First-principles data

Rh(001) on GeO2(110) (rutile structure); r2SCAN+rVV10; metal–substrate distance: 1.74 Å
Ta(110) on BeO(11−20) (wurtzite structure); r2SCAN+rVV10; metal–substrate distance: 2.08 Å